| compound | case | functional | remark | E(heaped or upright) − E(flat-lying) [eV] |
|---|---|---|---|---|
| Zn5 cluster on Ir(111) | adsorbed without reacting with the surface | RPBE | the same calculation in r2SCAN+rVV10 missed its lab check | 0.40 |